PBEsol predicts that the (50$\bar{5}$3) twin boundary of WC-structured TaN (remark: not checked against measurements; a lower structure may exist) has a GBE (grain boundary energy) of 2.727 J/m2.